First-principles data

formula	symmetry	case	method	remark	result
Pd<sub>2</sub>ScMg<sub>2</sub>	P-3m1, no. 164	(11-20) facet, film thickness 9.0 Å	r2SCAN+SOC	-	DOS within ~0.2 eV of E<sub>F</sub> 0.554 states/eV per atom
α-HgNa	-	(001) facet, film thickness 10.3 Å	PBEsol	-	DOS within ~0.2 eV of E<sub>F</sub> 0.356 states/eV per atom
In<sub>2</sub>AsSb	P4/nmm, no. 129	(100) facet, film thickness 8.5 Å	HSE06	doubtful	DOS within ~0.2 eV of E<sub>F</sub> 0.302 states/eV per atom
Sr2Pd2Ga	C2/c	(010) surface, 11.9 Å film	WC	-	DOS within ~0.2 eV of E<sub>F</sub> 0.504 states/eV per atom
AlMg<sub>4</sub>Ca<sub>5</sub>	P4/mmm, no. 123	-	HSE06	-	DOS within ~0.2 eV of E<sub>F</sub> 0.633 states/eV per atom
InAgAuPd	I-4m2, no. 119	(100) facet, film thickness 4.2 Å	HSE06	-	DOS within ~0.2 eV of E<sub>F</sub> 0.284 states/eV per atom
Al<sub>3</sub>Co<sub>4</sub>Fe	P4/mmm, no. 123	-	HSE06	-	DOS within ~0.2 eV of E<sub>F</sub> 0.147 states/eV per atom; spin polarisation near the Fermi level 35.55 %; largest atomic spin magnetic moment 3.229 μB
IrCaP	-	(100) film, ≈8-Å-thick layer with the outermost Ca substituted by Ba, indices in the ordered crystal's lattice basis	r2SCAN	-	DOS within ~0.2 eV of E<sub>F</sub> 0.412 states/eV per atom; spin polarisation near the Fermi level 5.33 %; largest atomic spin magnetic moment 0.033 μB
Y2Ge5	Pmmn	(100) surface, 5.8 Å film	HSE06	doubtful	DOS within ~0.2 eV of E<sub>F</sub> 0.502 states/eV per atom
AgInBi	F-43m	-	r2SCAN-L	doubtful	DOS within ~0.2 eV of E<sub>F</sub> 0.614 states/eV per atom; mean carrier speed at the Fermi energy 7.982 10⁵ m/s
Sn<sub>5</sub>Mg<sub>2</sub>	P4/mbm, no. 127	(100) facet, film thickness 5.2 Å	PBEsol	doubtful	DOS within ~0.2 eV of E<sub>F</sub> 0.551 states/eV per atom
Ag<sub>3</sub>Pt	-	(010) film, film thickness ~8 Å, {110}-oriented with respect to the parent cubic axes, Cd in place of the outermost Ag	HSE06	-	DOS within ~0.2 eV of E<sub>F</sub> 0.314 states/eV per atom